Calculated properties

Within HSEsol, a (100)-oriented orthorhombic Zn3SSeTe surface [Imm2] (d_slab = 10.1 Å) is found to have an electron affinity of 3.53 eV.
Within HSE, a (100)-oriented Na<sub>3</sub>GaI<sub>4</sub> surface [I4/mmm, #139] (6.4 Å film) is found to have an electron affinity of 1.98 eV.
Within HSE12s, a (100)-oriented MnAg<sub>3</sub>S<sub>4</sub> surface [I-42m, #121] (5.6 Å film) (remark: doubtful: this k-mesh is coarse for a metal) is found to have an electron affinity of 5.56 eV.
a (110)-oriented LiFeSi<sub>2</sub>O<sub>6</sub> pyroxene surface [C2/c, #15] (12.6 Å film) was studied in GGA-PBEsol (remark: not the ground state), where its electron affinity equals 5.82 eV.
The (100) surface of In2GaP2Sb [I-4m2] (6.3 Å film) was studied in r²SCAN, where its electron affinity equals 4.68 eV.
Within WC, a (010)-oriented Ag<sub>2</sub>MnCr<sub>2</sub>S<sub>6</sub> surface [C2/m, #12] (10.2 Å film) is found to have an electron affinity of 4.69 eV.
Within HISS, a (001)-oriented AgGaOS surface [P2<sub>1</sub>/c, #14] (14.6 Å film) is found to have an electron affinity of 4.16 eV.
Within HSE, a (100) slab of CaAl<sub>2</sub>Te<sub>4</sub> (about 12 Å thick (on the ordered crystal's own axes), with S for the outermost Te) is found to have an electron affinity of 3.39 eV.
Within LDA, a two-dimensional (2D) nanosheet of Sn<sub>3</sub>S<sub>5</sub>Se [P31m, #157] (1 layer) (remark: doubtful) is found to have an electron affinity of 5.32 eV.
a (010)-oriented B<sub>3</sub>NPAs surface [Cm, #8] (5.9 Å film) was studied in HSE, where its electron affinity equals 3.92 eV.
a (100)-oriented HfWS<sub>4</sub> surface [P2<sub>1</sub>, #4] (11.3 Å film) was studied in WC, where its electron affinity equals 4.86 eV.
Within r²SCAN, the (11-20) surface of RbK2I3 [P-3m1] (12.6 Å film) is found to have an electron affinity of 1.40 eV.
Within GGA-PBEsol, a (110)-oriented Sr<sub>2</sub>Zr<sub>3</sub>O<sub>8</sub> surface [C2/m, #12] (5.6 Å film) is found to have an electron affinity of 1.98 eV.
Within r²SCAN, the (010) surface of Mg2CdZnS4 [Cm] (4.0 Å film) is found to have an electron affinity of 3.11 eV.
Within SCAN, a (11-20)-oriented RbNaTlBi surface [R3m, #160] (10.6 Å film) is found to have an electron affinity of 2.39 eV.
The (11-20) surface of K4MgCdSn2 [P-6m2] (10.4 Å film) was studied in GGA-PBEsol, where its electron affinity equals 2.67 eV.